Calculated properties

According to r²SCAN on r²SCAN+rVV10 geometries, one Kr atom in Ta$_2$O$_5$ in the amorphous state (at one cell's bottleneck, in a ring of 6 Ta and 6 O atoms, centred 1.66 Å from the nearest atom of the undisturbed glass, closest contact Kr to O 2.50 Å) (remark: not checked against measurements; a learned potential made the glass; bonds of the glass change; one of the path's saddles is unconfirmed, so the barrier may be too low) has an E$_a$ for permeation (highest transition state on the easiest route through the glass vs. the free gas) of 5.04 eV and an E$_{TS}$ − E$_{min}$ for diffusion (TS: highest point of the easiest path through the glass, min: lowest-energy site) of 3.51 eV.